According to ωB97X-D3(BJ), the entrance-channel complex of the gas-phase HfI₄ + CH₃SH → Hf(CH₃S)I₃ + HI protolysis (singlet state) has a distance between the H and I atoms that become bonded in the reaction of 3.41 angstrom and a Mayer bond order (MBO) of the H–I bond created during the reaction of 0.00.